First-principles data

* glassy InGaZnO4, O atom (bonded to 2 In and 1 Ga at 1.83 to 2.06 Å), no defects, quench #5: r2SCAN (remark: such values missed their lab check; a learned potential made the glass) ¹⁷O QCC (C_Q) 5.39 MHz, asymmetry parameter η of the electric field gradient tensor 0.31